Calculations on a surface Ta atom (bonded to 5 N, and to Si of the adsorbate; 0.5 Å below the adsorbate-free surface's top heavy atom) beside intact adsorbed SiHCl3 on clean, distorted cubic TaN(100) surface (coverage 0.65 per nm²) with r2SCAN ΔSCF on r2SCAN+rVV10 geometries (remark: its lab check passed, but had no case like this; the thin slab distorts; the surface is metastable, as it has a lower form; partly dissociated, with a bond stretched by over 18%; the slab is probably too thin, so it may be 0.4 eV off; at best metastable, as a reacted form is lower) yield a Ta 4f7/2 binding energy shift relative to the substrate peak of -0.31 eV, an initial-state term of ΔEB(Ta 4f7/2) relative to the substrate line of -0.38 eV and a Ta 4f7/2 final-state shift vs. the substrate line of 0.07 eV.